Simulation summary

Q: What does HSE06 give for the point defect V_Pd^{0} (next to 11 Au and 1 Pd) in Pd3Au8 (space group C2/m) (periodic cell with 33 atoms)?
A: The DOS within ~0.4 eV of E_F is 0.237 states/eV per atom.